1. AlPtSc2 (space group Pmm2): r2SCAN meta-GGA density of electronic states at εF 0.36 per eV per atom
2. Al4IrLa2Pt3 (space group P-4m2): r2SCAN meta-GGA (remark: metallic, and in good metals electrons carry most of the heat) κe (Wiedemann–Franz, 300 K) 14 W/m-K, K/G 3.41, longitudinal elastic wave velocity (vl) 4.25 km/s, transverse wave speed cT 1.95 km/s, mean sound velocity vm 2.20 km/s, Debye temperature θD 244 K, minimum phonon thermal conductivity 0.63 W/m-K
3. AgCaO2 (space group C2/m): r2SCAN meta-GGA ⟨q_Bader⟩(Ag) 0.82 e, ⟨q_Bader⟩(Ca) 1.57 e, ⟨q_Bader⟩(O) -1.20 e
4. AlV (space group Cmmm): r2SCAN meta-GGA vanadium electric field gradient (Vzz) -3.76 ×10²¹ V/m², EFG asymmetry (V) 0.97, magnitude of CQ(V) 4.72 MHz, position of the highest-frequency peak in the vanadium NQR spectrum 0.910 MHz, aluminum electric field gradient (Vzz) -2.51 ×10²¹ V/m², EFG asymmetry (Al) 0.39
5. Mo5Pt4 (space group I4/mmm): r2SCAN meta-GGA imaginary part of the dielectric constant due to interband transitions at 3 eV 24, imaginary part of the dielectric constant due to interband transitions at 5 eV 10
6. Li4O4Pb (space group Cmcm): r2SCAN meta-GGA Pb 6s orbital occupancy per atom 0.9, mean energy of the filled lead 6s states measured from the valence band edge -6.27 eV, Pb 6p orbital occupancy per atom 1.0, mean energy of the filled lead 6p states measured from the valence band edge -2.53 eV, O 2p orbital occupancy per atom 5.2, mean energy of the filled oxygen 2p states measured from the valence band edge -1.26 eV
7. AlH5Sr (space group Pbcm): r2SCAN meta-GGA ⟨q_Bader⟩(Sr) 1.55 e, ⟨q_Bader⟩(Al) 2.35 e, ⟨q_Bader⟩(H) -0.78 e
8. Br5GaGe (space group Cc): r2SCAN+rVV10 energy above hull (E_hull) 49 meV/atom, atomization energy per atom 2.80 eV atom⁻¹, density 3.89 g cm⁻³
9. C24H26N2O14Zn2 (space group P-1): r2SCAN+rVV10 second-order elastic constant C44 10.5 GPa, second-order elastic constant C55 20.7 GPa, second-order elastic constant C66 8.7 GPa, second-order elastic constant C14 0.0 GPa, second-order elastic constant C15 -4.1 GPa, second-order elastic constant C16 -2.0 GPa
10. ScAu2Si (space group Cmcm): r2SCAN meta-GGA Sc 3d orbital occupancy per atom 1.9, centroid of the occupied Sc 3d PDOS (EF = 0) -2.41 eV, Au 5d orbital occupancy per atom 9.6, centroid of the occupied Au 5d PDOS (EF = 0) -5.51 eV, Si 3p orbital occupancy per atom 3.4, centroid of the occupied Si 3p PDOS (EF = 0) -4.05 eV
11. MgHf3 (space group I4/mmm): r2SCAN meta-GGA ωp 2.32 eV, √⟨v_F²⟩ 2.89 ×10⁵ m/s, interconnect figure of merit ρλ 28.8 ×10⁻¹⁶ Ω m², minimum plasma energy ħω_p 2.31 eV, largest principal value of ωp 2.36 eV, ρ0λ along the best axis 28.1 ×10⁻¹⁶ Ω m²
12. O12Pb3Sr5Zn (space group P-62m): r2SCAN meta-GGA ⟨q_Bader⟩(Sr) 1.60 e, ⟨q_Bader⟩(Pb) 2.06 e, ⟨q_Bader⟩(Zn) 1.13 e, ⟨q_Bader⟩(O) -1.28 e